DFT results

Formula	Space group	Case	Theory	Remark	Result
zinc-blende InAs	F-43m	Cr on In's site, charge +1, 2 unpaired electrons, no free-carrier scattering, 1e20 defects/cm³	HSE06 (partly with r²SCAN force constants) + T-matrix and Boltzmann transport	the same calculation in r2SCAN missed its lab check on dopants that give free carriers; the defect's scattering is probably a little low; leaves out scattering by the defect's spin or reorientation	average rate of phonon scattering by defects at 0.5 THz 0.12 ns⁻¹; average rate of phonon scattering by defects at 1 THz 3.4 ns⁻¹; average rate of phonon scattering by defects at 1.5 THz 26 ns⁻¹; average rate of phonon scattering by defects at 2 THz 66 ns⁻¹
amorphous HfAl2O5	-	one Ar atom, at one cell's bottleneck, in a ring of 4 Al, 1 Hf and 5 O atoms, centred 1.89 Å from the nearest atom of the undisturbed glass, closest contact Ar to Al 2.35 Å, at the transition state	r²SCAN+rVV10	a learned potential made the glass; bonds of the glass change; one of the path's saddles is unconfirmed, so the barrier may be too low	Bader effective charge of argon -0.11 e; largest shift in position of a host atom 1.92 Å; ΔE_strain of the amorphous host 2.06 eV; locked-in strain energy following removal of the guest species 0.43 eV
HfO4Zr	Pc, #7	W-for-Hf substitution complexed with an Y-for-Hf substitution (W_Hf–Y_Hf), polar orthorhombic phase, Hf and Zr in alternate (001) planes, charge -1, spin 1, about C1 symmetry, nucleus: Zr with 7 O at 2.05 to 2.24 Å, 3.43 Å from the atom with the most spin	HSE06 hybrid DFT	hardly checked against measurements for such a metal; the isotropic part is numerically unsure by about 3 MHz; the isotropic part lacks core polarization	smallest-magnitude principal value of the ⁹¹Zr hyperfine tensor -7.24 MHz; intermediate-magnitude principal value of the ⁹¹Zr hyperfine tensor -7.90 MHz; largest-magnitude principal value of the ⁹¹Zr hyperfine tensor -8.80 MHz
GeH4 + SiF2 → GeH3SiHF2 (insertion, gas phase)	-	-	ωB97X-D3(BJ)	-	first reactant's reacting Ge–H bond length 1.53 Å; Mayer bond order of the reacting Ge-H bond in the first reactant 0.96; atomic charge of Ge in the first reactant from Hirshfeld population analysis 0.24 e
wurtzite OZn	P63mc, #186	Ag-for-Zn substitution complexed with a Ga-for-Zn substitution (Ag_Zn–Ga_Zn), charge 0, atom: Ag with 4 O at 2.24 to 2.37 Å, part of the defect	r²SCAN ΔSCF	such values missed their lab check, which had only other elements	Ag 3d core-level binding energy shift relative to substitutional Ag on the Zn site in charge state -1 0.50 eV; initial-state component of the Ag 3d XPS chemical shift, referenced to silver substituting for zinc in the -1 charge state 0.50 eV; final-state contribution to the Ag 3d core-level shift relative to Ag on the Zn site in charge state -1 0.00 eV
Br2 oxidation of the Si–H bond in Si(OSiH3)3-H in water (cluster model of native oxide on Si)	-	3 further explicit waters, etchant at 1 mol/L, one-step oxidation	ωB97M-V/SMD//B3LYP-D4	this method missed its lab check	gas-phase electronic contribution to ΔG‡ at 25 °C -21.6 kJ mol⁻¹; implicit solvation contribution to the free energy barrier at 25 °C 22.3 kJ mol⁻¹; zero-point component ΔE_ZPE of the Gibbs activation energy at 25 °C 4.9 kJ mol⁻¹; thermal enthalpy component of the free energy barrier at 25 °C 0.7 kJ mol⁻¹; -TΔS term in the Gibbs free energy barrier at 25 °C 57.7 kJ mol⁻¹
hafnon (HfO4Si)	-	Mn-for-Hf substitution (Mn_Hf), charge 0, spin 3/2, about C2v symmetry, nucleus: Mn with 6 O at 1.91 to 2.11 Å, part of the defect and with the most spin	r²SCAN on HSE06 geometries	not checked against measurements	e²Qq/h (⁵⁵Mn) -35.3 MHz
Pt	Fm-3m, #225	He interstitial (He_i), under 1 bar of He, if no compound forms	PBEsol on rescaled r²SCAN geometries	not checked against measurements; run without spin, though r2SCAN would give the crystal moments	base-10 logarithm of the solid solubility of helium at 100 °C in atoms per matrix atom -75.1; base-10 logarithm of the solid solubility of helium at 400 °C in atoms per matrix atom -44.1; base-10 logarithm of the solid solubility of helium at 800 °C in atoms per matrix atom -29.7
a shorted capacitor of monoclinic (P21/c) HfO2 (001) between Rh(110) electrodes	-	8 cation planes thick, clamped to the polar phase's lattice, twofold axis a along the polar phase's long axis, fcc Rh strained to fit the film, abrupt single-domain model	r²SCAN+rVV10	not checked against measurements	magnitude of the normal component of the electric field within the film 0.0 MV/cm
a-Ga2O3	-	reaction Ga-O + H2S → Ga-SH + H-O of one molecule with one Ga-O bond, at one 1.79 Å bond picked for a low transition state and for a low product, with the attacked Ga bonded to 4 O, and the leaving O to 2 Ga at an angle of 103° to the bond, with the molecule beside it, before it reacts	r²SCAN+rVV10	a learned potential made the glass	r(Ga_attacked–O_leaving) 1.84 Å; r(Ga_attacked–S_molecule) 3.17 Å; distance between the S of the molecule and the transferred H 1.40 Å; internuclear distance r from the migrating H to the leaving-group O 1.65 Å
Pd2Si	P-62m	interstitial Al	RPBE on r²SCAN geometries	not checked against measurements	solution energy of Al relative to bulk Al -0.74 eV
CH adsorbed on Si-terminated TaSi2(10-12) precovered with 15.7 Si per nm²	-	1.53 nm² cell	rev-vdW-DF2	this method missed its lab check on clean surfaces; the surface itself rearranges; the layer rearranges into a higher form than its reference, and a lower one may exist; an adsorbed state may be short-lived; the layer has a lower arrangement that the search missed; the layer is metastable	formation energy relative to CH4(g) and H2(g) 0.62 eV; change in adsorption energy relative to the clean surface (positive = weaker binding) -0.09 eV
tetragonal O3SrTi	-	Os-for-Ti substitution (Os_Ti), net spin 2 μB at charge +2 and 3 μB at charge +1	DD-r²SCAN	depends on the cell's size; may include a distortion of the host itself; such values missed their lab check	luminescence band width at 0 K for capture of an electron by the defect with charge +2 0.56 eV
BN	F-43m, #216	undissociated screw dislocation with interstitial Mg at its core,, Burgers vector 1/2⟨110⟩, line along ⟨110⟩, lowest core structure found, one defect per 10.2 Å of line	HSE06 on r²SCAN geometries	not checked against measurements	(0/-2) transition level above the bulk valence band maximum for the defect in bulk material 4.85 eV
As_Ga near the HfO2/GaAs(110) interface	-	1.1 Å into the GaAs from interface 2, the lower (110) face of GaAs against HfO2, at a site bonded to 3 As + 1 O	HISS	one site in one model; a metastable level in HSE06; the same calculation in HSE06 missed its lab check	+2/+1 trap level above the GaAs valence band edge 0.39 eV
clean Cu2O(111) slab	-	Cl atom (in Cl4Si2; bonded to Si, and to Cu of the surface) of reacted Si2Cl6 (split into Cl4Si2 (on Cu and O) and 2 × Cl (on Cu)), coverage 0.81 per nm²	r²SCAN+rVV10	another termination may be more stable; the surface is metastable, as it has a lower form; other products may be lower	chlorine–silicon bond length 2.14 Å; adsorbate–surface Cl–Cu bond length 2.23 Å; Δz above the uppermost heavy atom of the adsorbate-free surface 1.6 Å
clean Si(100)-p(2×2) asymmetric-dimer surface after addition of 13.5 F/nm²	-	one impact of a neutral 25 eV Kr atom, incident along the normal, aimed at a point 0.1 Å from the highest Si atom, on a line that passes 1.30 Å from F 0.8 Å above the top and 1.50 Å from F 0.6 Å above the top, slab at 0 K	r2SCAN meta-GGA	not checked against measurements; the slab is thin for this impact; one trajectory, not a mean	permanent energy change of the relaxed substrate and any sputtered or scattered species at rest, referenced to the unbombarded substrate and free projectile 4.34 eV
elementary step CH3CH2I* → C2H5* + I* on Cl-covered Ir(111) with 7.8 preadsorbed Cl atoms per nm²	-	1.03 nm² cell	harmonic transition-state theory on optB88-vdW//rev-vdW-DF2	the same calculation in rev-vdW-DF2 missed its lab check on clean surfaces' barriers; the layer rearranges into a higher form than its reference, and a lower one may exist; the barrier may be too high, as the path starts above the reactants' lowest state; the search may have missed a lower arrangement of the layer; a lower path, on which other bonds change too, may exist	log10 of the reverse rate constant in s⁻¹ at 300 °C, per site at unit coverages -2.1
the second transition state in the aqueous cleavage of the Ga-N bond of GaCl2(H2O)-NH2 (a cluster model of GaN) by HBr	-	3 further explicit waters, etchant at 1 mol/L, its parts already together, a path on which the metal first binds the new group; at this point: Ga-N breaks and H transfer	B3LYP-D4/C-PCM	-	absolute value of the imaginary frequency 187 cm⁻¹
the reaction SiH4* → SiH3* + H* on Ni/Si-terminated NiSi(111) precovered with 1.9 (Cp) per nm²	-	1.54 nm² cell	harmonic transition-state theory on RPBE//rev-vdW-DF2	the surface itself rearranges; any barrier to entering the layer is left out	common logarithm of the reaction probability per surface collision from the gas phase at 300 °C, layer blocking not included -4.9
rutile TiO2 with 1 Sc for Ti and 1 V for Ti in 16 formula units	-	lowest arrangement found, stress-free, space group Cm	r²SCAN+rVV10	not checked against measurements	O-projected weight of the valence band edge 0.97; fractional contribution of vanadium to the conduction band edge 0.63; fractional contribution of titanium to the conduction band edge 0.21; fractional contribution of oxygen to the conduction band edge 0.15
MoSi2	I4/mmm, #139	S interstitial (S_i), under 1 bar of S2, if no compound forms	RPBE on rescaled r²SCAN geometries	not checked against measurements	base-10 logarithm of the solid solubility of sulfur at 100 °C in atoms per matrix atom -83.5; base-10 logarithm of the solid solubility of sulfur at 400 °C in atoms per matrix atom -48.4; base-10 logarithm of the solid solubility of sulfur at 800 °C in atoms per matrix atom -32.1
wurtzite AlN alloyed with Ga and Lu at 8.33% and 8.33% of the cation sites, respectively	-	stress-free, one quasi-random Al40Ga4Lu4N48 cell, uniform polarization reversal through the layered hexagonal structure	HSE06 on r²SCAN+rVV10 geometries	not checked against measurements	ferroelectric switching energy barrier 234.8 meV per formula unit
In-Ga-Zn oxide (amorphous, 1:3:6 metal atomic ratio)	-	Ga atom (bonded to 4 O; to 5 O without the defect; 3.05 Å from the defect) at interstitial H (charge +1; as a hydroxyl; nearest metals Zn at 2.4 Å, Zn at 2.4 Å, Zn at 2.5 Å, Ga at 2.6 Å and Zn at 2.6 Å)	LAK on r²SCAN geometries	such values missed their lab check; a learned potential made the glass	NQCC C_Q for Ga-71 19.3 MHz